First-principles data

Task: estimate the r2SCAN+rVV10 result for Fe2RbSe3 (Cmcm, orthorhombic).
Answer: mean electron effective mass 4.40 m_e

Task: estimate the r2SCAN+rVV10 result for Ba2GeTe2Se2 (P21/m, monoclinic).
Answer: mean electron effective mass 0.61 m_e